Simulation summary

| formula | space group | system | functional | remark | result |
|---|---|---|---|---|---|
| beryllium aluminum oxide (BeAl2O4) | Fd-3m, cubic | - | a fit to the RPA's screening (on r2SCAN's bands) | - | inverse range of the screening 1.52 Å⁻¹ |
| Ti16N19 | Fmmm | - | DFT (r2SCAN) | - | formation energy -1.77 eV per atom |
| RhTa3Ge2C | Fd-3m, cubic | - | DFT (PBEsol) | - | density 13.54 g/cm³; energy above competing phases -11 meV/atom; states at Fermi level 0.43 per eV per atom |
| Nd-Ni-In-Sn compound Nd7Ni6In2Sn | Amm2, orthorhombic | (0 0 1) slab | DFT (r2SCAN) | on the second side of (001), next to Nd and Sn | barrier to splitting adsorbed N2 in r2SCAN 1.58 eV; transition-state energy for splitting N2 in r2SCAN -0.33 eV; energy of N2's fragments side by side in r2SCAN -2.83 eV |
| copper indium zirconium sulfide (CuInZr2S6) | P21/m, monoclinic | (0 0 1) slab, slab: large | the study of adsorption in HSE06+D4 (starting from r2SCAN+rVV10's structures) | - | adsorption energy of CO by HSE06+D4 -0.94 eV |
| AcWN3 | P41 | - | hybrid DFT (HSE06) | - | theoretical least direct gap 2.31 eV; theoretical band gap with spin-orbit coupling 1.51 eV; density 11.21 g/cm³; energy above competing phases -49 meV/atom |
| HfTe3O8 | Ia-3, cubic | - | a search for surface states (r2SCAN) | may differ on a face or cut of like energy; the crystal distorts in a learned potential | theoretical part of the gap that surface states fill 0.59 eV; theoretical reach of filled surface states into the gap 0.49 eV; theoretical reach of empty surface states into the gap 0.10 eV |
| barium beryllium tantalum oxide (Ba5BeTa24O66) | C2, monoclinic | - | DFT (r2SCAN) | - | formation energy -3.15 eV per atom |